Calculated properties

crystal; theory; remark; result
interstitial H in amorphous In-Si-Zn oxide (In:Si:Zn = 3:1:2); HISS; "a learned potential made the glass; not checked against measurements; leaves out levels buried in the valence band; some of its traps are shallow in r2SCAN, and may ionise in a larger cell"; standard deviation of the filled Kohn-Sham defect-level position over sites, q = -1, as OH beside two trapped electrons 0.53 eV
interstitial H in amorphous Sn-Zn oxide (Sn:Zn = 2:1); HISS; "a learned potential made the glass; not checked against measurements; leaves out levels buried in the valence band; some of its traps are shallow in r2SCAN, and may ionise in a larger cell"; standard deviation of the filled Kohn-Sham defect-level position over sites, q = -1, as OH beside two trapped electrons 0.75 eV
oxygen vacancy in amorphous Sn–Zn–O (Sn:Zn = 1:1); HSE06; "a learned potential made the glass; probably too shallow; leaves out levels buried in the valence band; some of its traps are shallow in r2SCAN, and may ionise in a larger cell"; σ_sites of the occupied KS defect level, charge 0 0.46 eV
H at an interstitial site in amorphous In-Sn oxide (In:Sn = 5:1 at. ratio); HISS; "a learned potential made the glass; not checked against measurements; leaves out levels buried in the valence band; some of its traps are shallow in r2SCAN, and may ionise in a larger cell"; standard deviation of the filled Kohn-Sham defect-level position over sites, q = -1, as OH beside two trapped electrons 0.35 eV
oxygen vacancy in amorphous In–Mg–O (In:Mg = 5:1); HSE06 (relaxed in HSE06); "a learned potential made the glass; probably too shallow; leaves out levels buried in the valence band; some of its traps are shallow in r2SCAN, and may ionise in a larger cell"; σ_sites of the occupied KS defect level, charge 0 0.28 eV